Simulation summary

compound & case & method & remark & vertical dissociation energy for removing a neutral fluorine atom at fixed geometry [eV] \\
\hline
m-HfO2(001), bare and reconstructed, then with O replaced by 2 F at 8.5 per nm² & recoil ejection of F from the surface, momentum imparted along the outward normal to F lying 2.54 Å below the uppermost atom and held to the surface by 3 F-Hf bonds, 1.06 nm² surface cell at 0 K & DFT (r2SCAN) & not checked against measurements & 7.50 \\